DFT results

* a-InGaO (In:Ga = 1:5), O atom (bonded to 2 In and 1 Ga at 1.81 to 2.11 Å), quenched structure 6, no defects: r²SCAN (remark: such values missed their lab check; a learned potential made the glass) C_Q(¹⁷O) 5.23 MHz, EFG asymmetry parameter η 0.52
* a-InGaZnO (In:Ga:Zn = 2:3:1), O atom (bonded to 2 In and 2 Zn; 3.95 Å from the defect) at an O vacancy (charge 0; the missing O was bonded to 1 In, 2 Ga and 1 Zn; nearest metals In at 1.6 Å, Ga at 1.7 Å, Ga at 2.3 Å, Zn at 2.8 Å and Ga at 3.4 Å): LAK on r²SCAN geometries (remark: such values missed their lab check; a learned potential made the glass) C_Q(¹⁷O) 1.31 MHz
* amorphous In-Ga-Zn oxide (In:Ga:Zn = 1:4:1), O atom (bonded to 3 Ga and 1 Zn; 2.60 Å from the defect) at an O vacancy holding two H (charge +2; as one H on metal and a hydroxyl; the missing O was bonded to 1 In, 1 Ga and 1 Zn; nearest metals Ga at 2.0 Å, In at 2.2 Å, Zn at 2.2 Å, Ga at 3.2 Å and Ga at 3.8 Å): r²SCAN (remark: such values missed their lab check; a learned potential made the glass) C_Q(¹⁷O) -2.30 MHz, EFG asymmetry parameter η 0.73
* amorphous In-Ga oxide (In:Ga = 1:2), O atom (bonded to 3 Ga at 1.87 to 1.90 Å), defect-free, quenched sample 6: HSE06 on r²SCAN geometries (remark: such values missed their lab check; a learned potential made the glass) C_Q(¹⁷O) 7.08 MHz
* a-InGaZnO (In:Ga:Zn = 1:2:1), O atom (neighbours Ga at 1.81 Å (which has 4 O), Ga at 1.85 Å (4 O), In at 2.31 Å (3 O); 3.57 Å from the defect) at an O vacancy holding one H (charge -1; as H on metal; the missing O was bonded to 1 In, 1 Ga and 1 Zn; nearest metals In at 1.6 Å, Zn at 1.9 Å, Ga at 2.1 Å, Ga at 3.1 Å and Ga at 3.3 Å): HSE06 on r²SCAN geometries (remark: such values missed their lab check; a learned potential made the glass; it may ionize in a larger cell; metals trap two of the electrons, and in HSE06 such forms are almost never as stable as charge +1; includes a lasting rearrangement of the glass) C_Q(¹⁷O) 5.16 MHz, EFG asymmetry parameter η 0.64
* a-InGaZnO (In:Ga:Zn = 3:1:1), O atom (bonded to 4 In; 3.99 Å from the defect) at an O vacancy holding two H (charge +2; as one H on metal and a hydroxyl; the missing O was bonded to 2 In and 1 Ga; nearest metals Ga at 1.7 Å, In at 2.3 Å, In at 2.9 Å, In at 3.3 Å and Zn at 3.4 Å): LAK on r²SCAN geometries (remark: such values missed their lab check; a learned potential made the glass; includes a lasting rearrangement of the glass) C_Q(¹⁷O) 2.78 MHz
* a-InGaO (In:Ga = 2:1), O atom (bonded to 2 In and 1 Ga at 1.80 to 2.11 Å), quenched structure 6, no defects: r²SCAN (remark: such values missed their lab check; a learned potential made the glass) C_Q(¹⁷O) 5.67 MHz, EFG asymmetry parameter η 0.38
* a-InGaZnO (In:Ga:Zn = 4:1:1), O atom (bonded to 2 In, 1 Ga and 1 Zn at 1.83 to 2.33 Å), quenched structure 7, no defects: HSE06 on r²SCAN geometries (remark: such values missed their lab check; a learned potential made the glass) C_Q(¹⁷O) -3.28 MHz